Calculated properties

PET-OMAD-S (machine-learned potential) predicts that MgZnSn2Sb4 in I-4, #82 has a volume of 33 Å³ per atom. PBEsol+D3 gives AuS2Cl in C222_1, #20 (-1% uniaxial strain along [100]) a hole mass (harmonic mean over directions) of 1.611 m_e. r2SCAN meta-GGA predicts that Zr2TaMn3 in P4/mmm, #123 (+0.8% uniaxial strain along [001]) (remark: doubtful) has a spin polarisation near the Fermi level of -35.54 %. HSE06 hybrid DFT predicts that Ca2WSeO8 in P2/c (+0.75% uniaxial strain along [100]) has a calculated band gap of 5.8 eV.